First-principles data

Formula; Symmetry; System; Method; Formation energy E_f [eV]
Sc4As3Se; Pm-3m; neutral Se interstitial, 32-atom cell, from the pure elements; r2SCAN; 3.9